First-principles data

1. ReAlSi in P4/nmm, interstitial H: r2SCAN relaxation volume of one H interstitial 3.4 Å3, change in total cell magnetisation on addition of one hydrogen atom 0.00 μ_B
2. NaPrTe2 in R-3m, wavelength: 400: HSE06 with independent particles electronic contribution to the relative permittivity from HSE06 bands at the independent-particle level 6.78
3. Zn4InAsSe4 in R3m: r2SCAN+rVV10 net magnetization 0.00 Bohr magnetons per atom
4. Hf2FeIr5B2 in P4/mbm: r2SCAN enthalpy of formation -0.76 eV per atom
5. Zn3Ga4Ge3N10 in P21: HSE06 net magnetization 0.00 Bohr magnetons per atom
6. V2TcFe in Fm-3m: r2SCAN with the RPA's correction RPA-corrected mean E_vac for a set of vacancies 2.54 eV
7. RhGaAl2 in P63/mmc: r2SCAN average volume per atom 15.3 Å^3/atom
8. Ca2MgSeS2 in P3m1, (11-20) surface: r2SCAN surface energy per unit area 0.90 J/m²
9. W7Ge2 in I4/mmm: r2SCAN crystal density 16.96 g/cm3, cohesive energy E_c 7.01 eV per atom, DOS(E_F) 0.336 per eV per atom
10. HfTi3N4 in P63/mmc, (10-10) surface: r2SCAN vacuum work function 3.22 eV
11. AlTiO3 in R-3, bands: r2scan, kelvin: 600: r2SCAN+DMFT on the frontier bands at 600 K instantaneous local magnetic moment along one axis from DMFT on the frontier bands 1 μ_B
12. H3P7O9 in P1, start: r²SCAN: GW (G0W0 from r2SCAN) calculated bandgap energy 6.72 eV